Mg on Hf's site near the interface of amorphous HfO2 on amorphous InGaZn4O7, 0.7 Å into the amorphous HfO2 from interface 1, at a site bonded to 5 O by TASK (remark: one site in one model; shallow levels aren't counted) → equilibrium charge state for E$_F$ = E$_{VBM}$ of a-InGaZn$_4$O$_7$ 2 e, stable charge state at the CBM of amorphous InGaZn$_4$O$_7$ -2 e
V_O with 2 N substituting for 2 adjacent O, near the amorphous Al$_2$O$_3$/amorphous InGaZn$_4$O$_7$ interface, at a depth of 0.1 Å in amorphous Al$_2$O$_3$ from interface 1 by HSE06 (remark: one site in one model; shallow levels aren't counted; involves a charge at which two N have bonded as N2 or its anion; the defect moves or rebonds away from this site; includes a wider rearrangement of the stack) → equilibrium charge state for E$_F$ = E$_{VBM}$ of a-InGaZn$_4$O$_7$ 6 e